An O atom (bonded to 2 In and 1 Ga; 3.87 Å from the defect) at an O vacancy holding two H (charge 0; as two H on metals; the missing O was bonded to 2 In and 1 Zn; nearest metals In at 2.0 Å, In at 2.1 Å, Zn at 2.2 Å, Ga at 2.9 Å and Zn at 3.3 Å) in amorphous phase of InGaZnO₄ (3 K/ps quench) was studied in r2SCAN (remark: such values missed their lab check; a learned potential made the glass), where its ¹⁷O C_Q equals 6.30 MHz and its quadrupolar asymmetry parameter ηQ equals 0.12.

Within HSE06 on r2SCAN geometries, an O atom (bonded to 2 In and 1 Ga; 3.52 Å from the defect) at interstitial H (charge +1; as a hydroxyl; nearest metals Ga at 2.5 Å, In at 2.7 Å, In at 3.0 Å, In at 3.3 Å and Zn at 3.5 Å) in amorphous phase of In-Ga-Zn-O with 2:1:1 cation stoichiometry (remark: such values missed their lab check; a learned potential made the glass) is found to have a ¹⁷O C_Q of 4.60 MHz.

Within HSE06 on r2SCAN geometries, an O atom (bonded to 4 Zn; 3.23 Å from the defect) at an O vacancy (charge +2; the missing O was bonded to 4 Zn; nearest metals Zn at 2.4 Å, Zn at 2.5 Å, Zn at 2.5 Å, Zn at 2.7 Å and Zn at 3.6 Å) in a-GaZnO (Ga:Zn = 1:5) (remark: such values missed their lab check; a learned potential made the glass) is found to have a ¹⁷O C_Q of 1.37 MHz.

An O atom (bonded to 1 In, 1 Ga and 1 Zn; 3.81 Å from the defect) at an O vacancy (charge +2; the missing O was bonded to 1 In and 2 Zn; nearest metals Zn at 2.2 Å, Zn at 2.3 Å, In at 2.4 Å, Zn at 3.1 Å and In at 3.1 Å) in amorphous phase of In-Ga-Zn-O with 2:1:3 cation stoichiometry was studied in r2SCAN (remark: such values missed their lab check; a learned potential made the glass), where its ¹⁷O C_Q equals 4.46 MHz and its quadrupolar asymmetry parameter ηQ equals 0.77.

An O atom (bonded to 1 In and 3 Zn; 3.91 Å from the defect) at interstitial H (charge -1; as H on metal; nearest metals Ga at 1.6 Å, Zn at 2.1 Å, Ga at 2.6 Å, Zn at 2.7 Å and Ga at 3.1 Å) in amorphous phase of In-Ga-Zn-O with 1:1:2 cation stoichiometry was studied in LAK on r2SCAN geometries (remark: such values missed their lab check; a learned potential made the glass; usually not the lowest form at this charge), where its ¹⁷O C_Q equals 1.99 MHz.

An O atom (bonded to 2 Ga; 3.18 Å from the defect) at interstitial H (charge -1; as H on metal; nearest metals In at 1.8 Å, In at 2.2 Å, Ga at 2.9 Å, In at 3.0 Å and Zn at 3.7 Å) in amorphous phase of In-Ga-Zn-O with 3:1:1 cation stoichiometry was studied in LAK on r2SCAN geometries (remark: such values missed their lab check; a learned potential made the glass; usually not the lowest form at this charge; includes a lasting rearrangement of the glass), where its ¹⁷O C_Q equals -5.81 MHz.

Within HSE06 on r2SCAN geometries, an O atom (bonded to 4 In; 2.91 Å from the defect) at an O vacancy holding two H (charge +2; as one H on metal and a hydroxyl; the missing O was bonded to 2 In and 2 Ga; nearest metals Ga at 2.0 Å, In at 2.2 Å, Ga at 2.2 Å, In at 2.7 Å and Ga at 3.4 Å) in a-InGaO (In:Ga = 3:1) (remark: such values missed their lab check; a learned potential made the glass) is found to have a ¹⁷O C_Q of 1.29 MHz.

Within LAK on r2SCAN geometries, an O atom (bonded to 3 Ga at 1.85 to 1.94 Å) (the higher in coupling of 2 such) in a-Ga₂O₃ (defect-free quenched configuration #1) (remark: such values missed their lab check; a learned potential made the glass) is found to have a ¹⁷O C_Q of 4.22 MHz.

Within r2SCAN with semicore states, an O atom (bonded to 2 In, 1 Ga and 1 Zn at 1.85 to 2.28 Å) in amorphous In-Ga-Zn oxide (In:Ga:Zn = 2:2:1) (defect-free, quenched sample 3) (remark: such values missed their lab check; a learned potential made the glass) is found to have a ¹⁷O C_Q of 2.85 MHz.

Within r2SCAN with semicore states, an O atom (bonded to 4 In at 2.17 to 2.53 Å) in amorphous phase of In-Ga-Zn-O with 4:1:1 cation stoichiometry (defect-free quenched configuration #1) (remark: such values missed their lab check; a learned potential made the glass) is found to have a ¹⁷O C_Q of 5.53 MHz.

An O atom (bonded to 3 In; 2.95 Å from the defect) at an O vacancy holding one H (charge +1; as H on metal; the missing O was bonded to 4 In; nearest metals In at 2.2 Å, In at 2.2 Å, In at 2.5 Å, In at 3.1 Å and Zn at 3.4 Å) in amorphous phase of In-Ga-Zn-O with 10:1:1 cation stoichiometry was studied in HSE06 on r2SCAN geometries (remark: such values missed their lab check; a learned potential made the glass), where its ¹⁷O C_Q equals 4.79 MHz.

An O atom (bonded to 2 In and 1 Ga at 1.95 to 2.16 Å) in amorphous In-Ga oxide (In:Ga = 1:1) (defect-free, quenched sample 4) was studied in HSE06 on r2SCAN geometries (remark: such values missed their lab check; a learned potential made the glass), where its ¹⁷O C_Q equals 4.98 MHz.

An O atom (bonded to 1 In, 1 Ga and 1 Zn; 2.81 Å from the defect) at an O vacancy (charge +2; the missing O was bonded to 2 In, 1 Ga and 1 Zn; nearest metals Zn at 2.0 Å, Ga at 2.4 Å, In at 2.4 Å, In at 2.4 Å and Zn at 3.2 Å) in amorphous phase of In-Ga-Zn-O with 2:1:2 cation stoichiometry was studied in HSE06 on r2SCAN geometries (remark: such values missed their lab check; a learned potential made the glass; includes a lasting rearrangement of the glass), where its ¹⁷O C_Q equals 3.84 MHz.

Within HSE06 on r2SCAN geometries, an O atom (bonded to 2 In and 1 Zn; 2.80 Å from the defect) at an O vacancy holding one H (charge +1; as H on metal; the missing O was bonded to 1 In, 1 Ga and 1 Zn; nearest metals Ga at 1.8 Å, In at 2.0 Å, Zn at 2.8 Å, In at 3.4 Å and Zn at 3.7 Å) in amorphous phase of In-Ga-Zn-O with 5:1:6 cation stoichiometry (remark: such values missed their lab check; a learned potential made the glass) is found to have a ¹⁷O C_Q of 4.61 MHz.

Within LAK on r2SCAN geometries, an O atom (bonded to 1 In and 3 Zn at 1.91 to 2.32 Å) in amorphous In-Zn oxide (In:Zn = 1:1) (defect-free, quenched sample 1) (remark: such values missed their lab check; a learned potential made the glass) is found to have a ¹⁷O C_Q of 3.21 MHz.

An O atom (bonded to 4 Zn; 3.67 Å from the defect) at interstitial H (charge -1; as a hydroxyl; nearest metals Zn at 2.4 Å, Ga at 2.5 Å, Zn at 2.5 Å, Zn at 2.5 Å and Ga at 3.0 Å) in a-GaZnO (Ga:Zn = 1:2) was studied in LAK on r2SCAN geometries (remark: such values missed their lab check; a learned potential made the glass; metals trap two of the electrons, and in HSE06 such forms are almost never as stable as charge +1; the sign means little, as η is near 1), where its ¹⁷O C_Q equals -2.38 MHz.